Within RPBE//rev-vdW-DF2, BH3(ads) on F-precovered Ir(211) with an F areal density of 12.8 × 10^14 cm⁻² (surface cell area 1.09 nm²) (remark: the same calculation in rev-vdW-DF2 missed its lab check on clean surfaces; the layer rearranges into a higher form than its reference, and a lower one may exist; an adsorbed state may be short-lived) is found to have a coverage-induced change in adsorption energy from the clean surface (positive if weaker) of 0.69 eV.
The etch step (*O)SiF3 + H2O(g) + H2O(g) → *OH + H2O(g) + SiF3(OH)(g) (H2O breaking the last Si-O back bond, with a second H2O as the proton's relay; once the site has reacted with 2 HF) on α-cristobalite SiO2(101) slab terminated by 4.9 single Si–OH groups per nm² of surface (1.63 nm² surface cell) was studied in r2SCAN+rVV10, where its theoretical pre-reaction bandgap of the thin slab with surface states equals 6.63 eV and its theoretical gap between the highest occupied and lowest unoccupied levels of the thin slab, surface states included, after the step and loss of any gaseous product equals 6.63 eV.
The Ti_Ga defect in cubic AsGa (charge 0, spin 1/2, about D2d symmetry, nucleus: As with 3 Ga at 2.45 to 2.46 Å and 1 Ti at 2.51 Å, 2.51 Å from the atom with the most spin, mean of 4 alike) was studied in DD-PBE0 on HSE06 geometries, where its C_Q(⁷⁵As) equals -92.3 MHz and its site spin magnetisation (Voronoi-cell integration) equals -0.005 electrons.
Within HSE06, the N_O defect in rhombohedral AlLaO3 (N↑ − N↓ equivalent to 0 μB at q = +3 and 1 μB at q = +2, higher-lying local minimum at q = +3) (remark: a lower electronic state was found; one charge is never the lowest (negative U); one vibration describes it poorly; such values missed their lab check) is found to have a Huang–Rhys factor for lattice relaxation after the charge-state change +2 → +3, evaluated in charge state +3 of 27, an effective vibrational energy ħΩ of the charge +3 state along the +3/+2 configuration coordinate of 48 meV and an effective vibrational energy ħΩ of the charge +2 state along the +3/+2 configuration coordinate of 32 meV.
an O vacancy defect near the interface of an amorphous SiO2 film with a β-Ga2O3(-201) substrate (within a-SiO2, 3.0 Å beyond interface 1, first shell of 2 Si) was studied in r2SCAN (remark: one site in one model; one charge is only metastable; not converged with the cell's size; the same calculation in HSE06 missed its lab check), where its (+2/+1) CTL referenced to the VBM of β-Ga2O3 equals 3.31 eV.
Within HSE06, the Au_Al defect in YAG (Al5O12Y3) (space group #230) (Wyckoff 24d, CN = 4 (O), d_avg = 1.77 Å) is found to have a FWHM at room temperature of the luminescence from electron capture by a centre of charge 0 of 0.91 eV.
Interstitial Mn in MoC (space group P-6m2) was studied in optB86b-vdW on r2SCAN geometries (remark: not checked against measurements), where its dissolution energy of Mn, referenced to bulk Mn equals 5.69 eV.
The removal of one surface atom as CBr4(g) on 4H-SiC(000-1):H (1 ML H on the top C layer) after substitution of 9.2 H nm⁻² by Br (0.98 nm² surface cell) was studied in r2SCAN+rVV10 (remark: not checked against measurements; a rebuilt layer, which a real surface needn't reach; an upper bound; on the hexagonally stacked one of this polytype's two terraces), where its E_rem, lowest value among the sites found, any ligands sourced from the surface equals 8.84 eV.